Computed values

Formula  Space group  Theory  Minimum Pb–Pb interatomic distance [angstrom]  Minimum strontium–lead bond distance d_min [angstrom]
Sr2Pb3  P4/mbm, #127  DFT-r2SCAN  3.04  3.42